2H-MoTe2 (P63/mmc) with V on 3.12% of the Mo sites (4.1×10²⁰ cm⁻³), bulk layered crystal, periodic array of neutral dopants, at the undoped r2SCAN+rVV10 lattice, no spin-orbit coupling by LAK on r2SCAN+rVV10 geometries (remark: not checked against measurements) -> energy shift of the top of the valence band on doping, with the cores of the host atoms lined up 0.054 eV, spectral weight retained by the valence band edge 90 %, VBM weight on V 5.6 %, spin splitting at the top of the valence band (E_minority − E_majority) 0.021 eV, doping-induced conduction band edge shift (aligned at the host cores) 0.020 eV, spectral weight retained by the conduction band edge 99 %
β-Ga2O3 (C2/m), Ca on Ga's site next to a vacancy of O, charge +3, spin 1, on the Ga site with 4 O at a mean 1.84 Å and the O site with 3 Ga at a mean 1.91 Å, about C1 symmetry, nucleus: Ca with 5 O at 2.09 to 2.50 Å, part of the defect, 2.37 Å from the atom with the most spin by HSE06 (remark: the isotropic part lacks core polarization) -> a_iso for calcium-43 2.84 MHz, anisotropic ⁴³Ca hyperfine constant b (A∥ = a + 2b) 0.06 MHz
amorphous Si3N4 slab with 4.3 F/nm² and 4.3 NH/nm² on its surface, surface N atom (bonded to H and 2 Si, and to Zr of the adsorbate; 0.8 Å below the adsorbate-free surface's top heavy atom) beside intact adsorbed ZrCl4, adsorbed at an areal density of 0.86/nm² by r2SCAN+rVV10 (remark: one small patch, and a learned potential made the glass; the surface is metastable, as it has a lower form) -> length of the N–H bond 1.02 Å, shortest N–Si bond length 1.79 Å, length of the longest nitrogen–silicon bond 1.80 Å, N–Zr bond length to the adsorbate 2.42 Å
bilayer of GaSe-type Ga2SeTe (Se-Ga-Ga-Te from the bottom) on SnSe2 midway between AbC AccA and AbC BaaB stacking, stacking notation starts at the bottom, capitals mark anions, common in-plane lattice imposed on the layers by HSE06-D3(BJ) on r2SCAN+rVV10 geometries (remark: not checked against measurements) -> electrostatic potential offset between vacuum plateaus (top minus bottom) 369.5 mV